Simulation summary

| Formula | Space group | System | Functional | Remark | Result |
|---|---|---|---|---|---|
| Mo₂PtPd₆(100) surface | No. 12 | film thickness 11.0 Å | r2SCAN | - | calculated band-gap energy 0.00 eV |
| Nb₄AlC₂ | No. 63 | tin atom occupying an aluminum lattice site, substitution level 1/4 | r2SCAN | - | lattice constant a 3.305 angstrom; cell length b 10.65 angstrom; cell length c 11.35 angstrom; average distance from the dopant site to its 6 nearest neighbors 2.743 angstrom; ΔV_atom/V_atom 1.593 % |
| Ca₁₀PbSb₅ | No. 38 | middle pair | HSE06 | doubtful: it includes the strain energy of another functional's geometry | E_int of the pair (< 0 for attraction) -0.033 eV |
| Au₃In | - | slab model of the (001) surface, approximately 10 Å thick | r2SCAN | doubtful | work function 4.86 eV |
| TiPdTe₄ | No. 164 | cobalt atom occupying a palladium lattice site, substitution level 1/4 | r²SCAN+rVV10 | - | substitutional energy 0.18 eV |
| In2Al3P2As3 | C2 | (100) surface, 9.1 Å film | HISS | - | ionization potential (IP) 5.16 eV |
| Pd₇BiAs₂ | No. 69 | gold atom occupying a palladium lattice site (4-fold site), substitution level 1/21 | PBEsol | - | substitutional energy 1.11 eV |
| Cu₄MnSe₄(001) surface | No. 121 | film thickness 5.6 Å | r2SCAN | - | surface energy γ 0.66 J m-2 |
| TiTaW₂ | No. 216 | neutral oxygen interstitial, 32-atom simulation cell | r2SCAN | - | largest atomic shift in the host crystal 0.361 angstrom |
| RuIr₃Co₂ | No. 2 | - | PBEsol | not the ground state | bulk modulus 305 GPa |
| RbCuTe₃ | No. 15 | zinc atom occupying a copper lattice site, substitution level 1/6 | rev-vdW-DF2 | doubtful: it includes the strain energy of another functional's geometry | substitutional energy -0.40 eV |
| Bi3TaO7 | C2221 | neutral Ta vacancy, 44-atom cell | PBEsol | - | net spin magnetization integrated over the cell 1 μB; maximum spin magnetic moment on a single atom 0.118 μB |
| In₂Ga₄P₅Sb | No. 8 | - | vdW-DF | - | calculated width of the largest electronic gap close to E_F 0.623 eV; calculated energy gap between occupied and unoccupied states 0.623 eV |
| In₂Ga₃Al₂Sb₇ | No. 44 | neutral vacant gallium site (site 3 of 3), 28-atom simulation cell | PBEsol | - | calculated energy gap between occupied and unoccupied states 0.000 eV |
| La₄Te₇ | No. 35 | neutral vacant tellurium site (5-fold site), 33-atom simulation cell | r2SCAN | - | mean density of states in a window of roughly ±0.4 eV centred on E_F 0.275 states/eV per atom |
| Sr₂Au₂Al(100) surface | No. 43 | film thickness 10.8 Å | LDA | - | mean density of states in a window of roughly ±0.2 eV centred on E_F 0.484 states/eV per atom |
| MnBr₂ | No. 186 | 2D form, 3 layers thick | EV93 | - | ionization potential (IP) 5.70 eV |
| HMnNiO₃ | No. 36 | - | HSE06 | - | calculated width of the largest electronic gap close to E_F 3.591 eV; calculated energy gap between occupied and unoccupied states 3.591 eV; maximum spin magnetic moment on a single atom 3.453 μB |
| Ba2TiRuO6 | Fm-3m | - | r2SCAN | - | mean atomic volume 12.8 Å³/atom |
| MgYSc(100) surface | No. 129 | film thickness 8.4 Å | PBEsol | - | surface energy γ 1.16 J m-2 |
| Y₆AlSb₂ | No. 189 | neutral aluminum-on-antimony antisite defect, 27-atom simulation cell | LDA | - | mean density of states in a window of roughly ±0.4 eV centred on E_F 1.382 states/eV per atom |
| Nb₂Ga₃Al₃ | No. 115 | tungsten atom occupying a niobium lattice site, substitution level 1/8 | r2SCAN | doubtful | substitutional energy 1.49 eV |
| Pb₃SSe₂(11-20) surface | No. 164 | film thickness 6.4 Å | r2SCAN | doubtful: the gap is so narrow that the bands may be crossed or inverted | calculated smallest direct gap 0.303 eV |
| NaFeH3 | P63/mmc | Li substituting for Fe, 1 in 6 | HSE06 | doubtful: the cells may differ in a second way, such as a distortion that only some of them made, so their differences needn't come from the stated change | substitutional energy -3.68 eV |